With r2SCAN meta-GGA, we obtain for SrPt3In2 (P6/mmm) a V/N of 20.9 A^3/atom.
Calculations on polar orthorhombic zirconia (temperature: 300) with Boltzmann equation in PET-OMAD, on a structure that the potential relaxed and DFT didn't yield a wave-like tunneling fraction of κL at room temperature from the Boltzmann transport equation with a machine learning potential of 6 %, a relative weight of the four-phonon channel in the scattering of phonons that carry heat, from MLIP-based Boltzmann transport at room temperature of 2 % and a MLIP-BTE mean free path Λ50 at 50% thermal conductivity accumulation at room temperature of 25.1 nm.
Calculations on KBC₇ (P-6m2, #187) (temperature: 300) with Boltzmann equation in PET-MAD (on a structure that the potential relaxed and DFT didn't) yield a MLIP-BTE mean free path Λ50 at 50% thermal conductivity accumulation at room temperature of 34.5 nm.
Calculations on NaPo6Te2 (R-3) with r2SCAN, from the optical spectrum yield an intraband plasma energy ħω_p of 3.68 eV.
Calculations on magnesium indium sulfide (P-3m1, #164) with r2SCAN+rVV10 yield a net spin moment of 0.00 μB per atom.
With a calculation of effective masses (r2SCAN on HSE06+D3's structure, without spin-orbit coupling), we obtain for Ge₂SbSeBr₂ (P-3m1, #164) (remark: or more) a largest principal effective mass of holes of 50 m_0.
Calculations on sodium hexafluoroaluminate (R3, #146) with HSE06 hybrid DFT yield a calculated smallest direct band-gap energy Eg,dir of 9.22 eV.
Calculations on YGeSb (Cmcm, #63) with r2SCAN+rVV10 yield a net spin moment of 0.00 μB per atom.
With r2SCAN+rVV10, we obtain for RbTl₃(TeO₃)₂ (C2, #5) a crystal density of 7.10 g/cm3, a formation energy ΔEcp relative to the most competing phases of 13 meV atom⁻¹ and a crystal binding energy relative to isolated atoms of 3.67 eV per atom.
With HSE06 hybrid DFT, we obtain for CsRb2BiF6 (Pmmm) an electronic contribution to the dielectric constant of 2.30, a wavenumber of the softest optical phonon of -42 1/cm and a highest phonon frequency of 369 1/cm.
Calculations on BaSbO₃ (R-3, #148) with an independent-particle absorption spectrum (r2SCAN, shifted to G0W0's gap) yield a double refraction for 285 nm light of 0.008, a refractive index at 285 nm of 1.94 and a calculated offset of the absorption edge above Eg of 1.21 eV.
With r2SCAN, of the electrons alone, at long wavelengths, we obtain for Na2PdTe2 (Cmc21) an optical refractive index of 3.002.